AgInF4 (I41/a) / r2SCAN meta-GGA / atomic volume 13.6 Å³/atom
Cu2HO5P (No. 58) / a test of r2SCAN's magnetic order (no splitting calculated) / average altermagnetic spin splitting (HSE06) 0.000 eV
LiO6RuU (No. 163) / r2SCAN+U / atomic volume 11.4 Å³/atom
xenotime-type AsEuO4, transition: Curie / the spins' linear response (PBE+U, then mean field) / linear-response Curie–Weiss temperature Θ_CW 0.0 K
BrCl5Cs2Sb (No. 123) / HSEsol / computed band gap E_g 0.84 eV
As3Ca2Cu3Mg (No. 194) / HSE06 hybrid DFT / computed band gap E_g 0.36 eV
As2Au3Rb2 (No. 164) / r2SCAN+rVV10 / calculated density 6.68 g/cc / decomposition energy (negative if stable) 34 meV atom⁻¹ / cohesive energy per atom 3.14 eV per atom
TiAl2 (P4/mmm) / r2SCAN meta-GGA / calculated density 3.59 g/cc / decomposition energy (negative if stable) 36 meV atom⁻¹ / cohesive energy per atom 4.39 eV per atom / density of states at the Fermi level 0.47 per eV per atom; vs measured: TiAl2 (I41/amd): density 3.512 g/cm³ (X-ray density)
INaO4 (No. 13) / r2SCAN meta-GGA / enthalpy of formation -0.69 eV per atom; vs measured: INaO4 (I41/a): formation enthalpy -429.3 kJ/mol (298.15 K)
Sr2FeO4 (Cmce) / r2SCAN+U (remark: the magnetic order is undecided) / magnetic moment per atom 0.57 μB per atom
Ge3NiTm4 (No. 8) / DFT (PBE) (remark: 4f moments left out) / magnetic moment per atom 0.00 μB per atom
NiAs-type MnSe / r2SCAN meta-GGA / magnetic moment per atom 0.00 μB per atom